Calculated properties

monoclinic Ag2Li2MoO4 [C2/m, No. 12] was studied in PBEsol+DMFT, where its largest lasting moment of a d shell in the paramagnet equals 0.114 μB, its largest instantaneous moment of a d shell equals 1.581 μB and its mass enhancement of the quasiparticles equals 1.108. rhombohedral AgNi8In3 [R3m, No. 160] was studied in PBEsol+DMFT, where its largest lasting moment of a d shell in the paramagnet equals 0.193 μB, its largest instantaneous moment of a d shell equals 1.010 μB and its mass enhancement of the quasiparticles equals 1.787. orthorhombic BaSrRu2O6 [Imm2, No. 44] (+1.5% uniaxial strain along [001]) was studied in PBEsol+DMFT, where its largest lasting moment of a d shell in the paramagnet equals 1.166 μB, its largest instantaneous moment of a d shell equals 1.834 μB and its mass enhancement of the quasiparticles equals 2.441. rhombohedral BiTiF6 [R-3, No. 148] (+1.5% uniaxial strain along [0001]) was studied in PBEsol+DMFT, where its largest lasting moment of a d shell in the paramagnet equals 0.982 μB and its largest instantaneous moment of a d shell equals 1.208 μB.